DFT results

NbLi₂Se₂ (space group #115), P-4m2 order with 100% unlike pairs by SevenNet-0 (machine-learned potential) (remark: doubtful: it relaxed to a cell whose proportions differ from the given one's by over 8%) => energy relative to the P-4m2 order with 67% unlike pairs 12.87 meV/atom
Li2VSe2 (space group Fmm2) by DFT (r2SCAN) (remark: doubtful: it includes the strain energy of another functional's geometry) => energy relative to the P-4m2 order with 67% unlike pairs 53.41 meV/atom